{"compound": "ordered CuS₀.₅Te₀.₅", "space_group": "R3m", "method": "revTPSS", "volume [Å³ per atom]": 21}
{"compound": "zirconium monogermanide (ZrGe)", "space_group": "Cmcm", "system": "(001) biaxial strain, ε = -1.5%", "method": "PET-OMAD-S (machine-learned potential)", "remark": "without LO-TO splitting", "highest zone-center phonon frequency [cm⁻¹]": 256}
{"compound": "Al1 As3 Ga3 P1", "space_group": "Amm2", "system": "(001) biaxial strain, ε = +1.5%", "method": "DD-PBE0", "computed band gap [eV]": 1.3}
{"compound": "Nb2NiAl3", "space_group": "R-3m", "method": "PBEsol", "volume [Å³ per atom]": 15}